Simulation summary

Sn2As2Te5 [P-3m1], under biaxial strain of +2% in the (0001) plane, other dimensions fixed
functional: LDA
remark: without LO-TO splitting
highest phonon wavenumber at q = 0 (without LO–TO splitting): 173 cm⁻¹

SrRhGe3 [I4mm]
functional: r2SCAN+SOC
mean atomic volume: 20 Å3/atom

Sr2ScAuO6 [Fm-3m], using the Ba2ScAuO6 cell parameters
functional: r2SCAN
remark: without LO-TO splitting
highest phonon wavenumber at q = 0 (without LO–TO splitting): 723 cm⁻¹

KCaCoH6 [F-43m]
functional: evGW0@r2SCAN
theoretical E_g: 4.0 eV

beryllium selenide (BeSe) [P4_2/mnm]
functional: HLE16
theoretical E_g: 4.2 eV
lab value: BeSe (F-43m): band gap 4.2 eV

BaAgO2 [P4/mmm]
functional: HSE06
remark: without LO-TO splitting
highest phonon wavenumber at q = 0 (without LO–TO splitting): 481 cm⁻¹

ordered Ba0.5Sr0.5Pb2Te3 [C2/m]
functional: r2SCAN
mean atomic volume: 37 Å3/atom

Zr4PtCu [I422]
functional: HSE06
remark: without LO-TO splitting
highest phonon wavenumber at q = 0 (without LO–TO splitting): 225 cm⁻¹

TiMoSi3C5 [P3m1]
functional: SevenNet-0 (machine-learned potential)
remark: without LO-TO splitting
highest phonon wavenumber at q = 0 (without LO–TO splitting): 775 cm⁻¹

tin(II) telluride (SnTe) [Pnma], -2% (100) biaxial strain
functional: r2SCAN+rVV10
distance from tellurium to the furthest atom in its first coordination sphere: 2.975 Å
out-of-plane strain ε_⊥ for the (100) orientation: 0.627 %

ordered Ge0.125Si0.875 [P-4m2], under uniaxial strain of -3% in the [001] direction
functional: PET-OMAD-S (machine-learned potential)
ΔE vs. the undeformed cell: 5.053 meV atom⁻¹
stress along the uniaxial loading direction (positive for tension): -2.514 GPa

CdSnS2 [C2/m], under biaxial strain of +2.4% in the (001) plane, other dimensions fixed
functional: HSE06
theoretical minimum direct band gap: 1.182 eV

Ta2Ti2GeSi [P4mm]
functional: r2SCAN
D(E) averaged from about 0.2 eV below to about 0.2 eV above E_F: 0.526 states/eV per atom
intraband plasma frequency ω_p (isotropic average): 4.133 eV
basal-plane Drude plasma energy ħω_p: 4.665 eV
(ρλ)_avg over directions: 13.79 10⁻¹⁶ Ω m²
bulk resistivity × MFP, basal plane: 10.86 10⁻¹⁶ Ω m²
c-axis resistivity scaling figure of merit (ρ_0λ): 29.90 10⁻¹⁶ Ω m²

B7NP6 [I-4m2], under uniaxial strain of -1.2% in the [001] direction
functional: PBEsol
softest optical mode frequency at q = 0 (negative if unstable): 99.62 cm⁻¹

BaYAgSTeSe [Cmc2_1]
functional: PET-OMAD-S (machine-learned potential)
Voigt–Reuss–Hill shear modulus: 27.15 GPa
Young's modulus (Voigt–Reuss–Hill average): 68.21 GPa
ω_max(Γ) of the simulation cell: 249.1 cm⁻¹
BaYAgSSe2–BaYAgSTe2 mixing energy (Cmcm endmembers as reference): 5.752 meV atom⁻¹
Poisson's ratio (Voigt–Reuss–Hill average): 0.256
polycrystalline longitudinal elastic wave velocity v_l: 3.722 km s⁻¹

Zn2PbSeS3 [Cm]
functional: LDA
remark: doubtful: the gap is so narrow that the bands may be crossed or inverted
theoretical minimum direct band gap: 0.079 eV

ordered Mg0.4Cd0.6Se0.4Te0.6 [Imm2], pressure: 8 GPa
functional: PBEsol
softest optical mode frequency at q = 0 (negative if unstable): -26.13 cm⁻¹
average ε_∞: 6.950
polarization-averaged long-wavelength refractive index: 2.636

Sr2GeSiN4 [I-4], on the lattice of Ca2GeSiN4
functional: HSE06
average nearest-neighbor distance: 1.922 Å
average distance from the Sr site to its 4 nearest neighbors: 2.482 Å

Ti6N [P-31m], +0.5% (0001) biaxial strain
functional: GFN1-xTB (tight binding)
ΔE vs. the undeformed cell: 0.743 meV atom⁻¹
average in-plane normal stress (+ tensile, − compressive): 1.395 GPa

V3PdN [Pm-3m]
functional: PBEsol
remark: without LO-TO splitting
highest phonon wavenumber at q = 0 (without LO–TO splitting): 733 cm⁻¹

ordered Ba0.875Sr0.125O [P-6m2]
functional: r2SCAN
density: 6.080 g/cm3
average nearest-neighbor distance: 2.696 Å
a: 7.518 Å
c: 6.566 Å
avg. distance from Ba to its 6 NNs: 2.729 Å
avg. distance from Sr to its 6 NNs: 2.668 Å

fergusonite lutetium niobate [C2/c]
functional: SCAN+rVV10
theoretical E_g: 4.0 eV

Be2Zn3S3Se2 [R3m]
functional: PBEsol
Δn (n_e − n_o): 0.033

Cs2K2BeAs2 [R-3m]
functional: TM
harmonic average of the effective mass of holes over crystal directions: 1.594 m_e

TiGeO4 [I-4m2]
functional: LDA+U
mean atomic volume: 11 Å3/atom

Sc5GaN6 [P2/m]
functional: PET-OMAD-S (machine-learned potential)
remark: without LO-TO splitting
highest phonon wavenumber at q = 0 (without LO–TO splitting): 668 cm⁻¹

LaTeF [R-3m]
functional: r2SCAN
formation energy per atom: -2.9 eV atom⁻¹

LiAgS [F-43m]
functional: PET-OMAD-S (machine-learned potential)
remark: without LO-TO splitting
highest phonon wavenumber at q = 0 (without LO–TO splitting): 267 cm⁻¹

GaAlP2 [P3m1], +3.6% shear strain between [1-100] and [0001]
functional: PET-OMAD-S (machine-learned potential)
ΔE vs. the undeformed cell: 3.015 meV atom⁻¹
shear stress component: 1.309 GPa

beta-gallium(III) nitride
functional: BEEF-vdW
theoretical E_g: 1.6 eV
lab value: band gap 3.3 eV (zincblende, 0 K, direct)

TiNiCuAl [F-43m], +1% (001) biaxial strain
functional: HSE06
mean atomic volume: 13 Å3/atom

2H-YCuO2 [P6_3/mmc]
functional: HSE06
formation energy per atom: -2.6 eV atom⁻¹